Calculated properties

(2×1) Si(100) with one chlorine atom chemisorbed on each atom of the surface dimers, etch step (*Si)2(*SiCl)Si• + Cl2(g) → (*Si)2(*SiCl)SiCl + Cl(g) (the dangling bond taking Cl from Cl2), in-plane cell area of 1.18 nm² by r2SCAN+rVV10 -> transition-state shift in the cell's outward dipole moment, referenced to the surface before the step 0.01 e Å, Hirshfeld partial charge on the reacting silicon in the transition state 0.04 e, change in perpendicular dipole moment per cell from the starting surface to the end of the step (positive towards the vacuum, any evolved gas removed) -0.04 e Å